Computed values

According to GGA-PBEsol, monoclinic DyTaO$_4$ in P2/c, no. 13 (-1% axial strain in the [010] direction) (remark: not the ground state; doubtful) has an energy relative to the unstrained cell of 0.684 meV/atom.
According to SevenNet-l3i5 (machine-learned potential), tetragonal PbLaAlO$_4$ in I4mm, no. 107 has an elastic constant C44 of 30.50 GPa, a Poisson's ratio (Hill average) of 0.349, a longitudinal speed of sound in a polycrystal of 5.094 km/s, a transverse speed of sound in a polycrystal of 2.455 km/s and an elastic Debye temperature of 346.5 K.
According to HSEsol, Rb2PtC2 in P-3m1 (on the lattice of K2PtC2) has a computed band gap of 1.9 eV.
At the GGA-PBEsol level, orthorhombic ScPb$_2$NbO$_6$ in Amm2, no. 38 ((001)-plane biaxial strain: -1.5%) shows a volume of 13 Å³/atom.